DFT results

CuGePSe [#160] | DFT (PBEsol) (remark: metallic, and in good metals electrons carry most of the heat; the lattice part leaves out scattering by electrons, so may be too high) | softest optical mode frequency at q = 0 (negative if unstable): 59.31 1/cm | isotropic average of the lattice thermal conductivity tensor at room temperature: 14.90 W m⁻¹ K⁻¹ | 300 K lattice thermal conductivity (LTC) transverse to the c axis: 15.76 W m⁻¹ K⁻¹ | average lattice thermal conductivity of the isotopically pure crystal at room temperature: 15.44 W m⁻¹ K⁻¹
Be6S5O [#157], (0001) in-plane biaxial strain of +1.6%, no out-of-plane cell relaxation | DFT (PBEsol) | softest optical mode frequency at q = 0 (negative if unstable): 171.6 1/cm | average ε∞: 5.293 | isotropically averaged refractive index n(λ → ∞): 2.301 | birefringence (ne − no): 0.022
LiTiZnGa [#47] | PET-MAD-S 1.6 (machine-learned potential) | softest optical mode frequency at q = 0 (negative if unstable): 18.12 1/cm
Ti4VC4 [#87], in the unit cell of Ti4HfC4 | PET-OMat-S (machine-learned potential) | softest optical mode frequency at q = 0 (negative if unstable): 213.4 1/cm
W2AuPd3 [#25], under uniaxial strain of +0.8% in the [001] direction | DFT (r2SCAN) | softest optical mode frequency at q = 0 (negative if unstable): 70.65 1/cm
Rh2CuPb [#225] | hybrid DFT (HSE06) | softest optical mode frequency at q = 0 (negative if unstable): 160.8 1/cm
NaLi2Zr3Rh3Sn3 [#44], at p = 3 GPa | DFT (PBEsol) | softest optical mode frequency at q = 0 (negative if unstable): 101.1 1/cm
SrAsH [#160] | PET-OMat-S (machine-learned potential) | softest optical mode frequency at q = 0 (negative if unstable): 108.5 1/cm